First-principles data

monoclinic GdGaWO6 [P21] by r2SCAN => magnetic moment 0.00 μ_B/atom
BaFeN2 [Cmce], no spin by r2SCAN => theoretical density 5.93 g/cm^3, E_coh 4.58 eV/atom, density of states at the Fermi level 0.801 per eV per atom
tetragonal MgHf2Ga2 [P4/mbm] by PBE => rigidity modulus 67 GPa, Young's modulus 165 GPa
monoclinic ReTcCl8 [Pc] by r2SCAN+rVV10 => average volume per atom 23.8 Å³/atom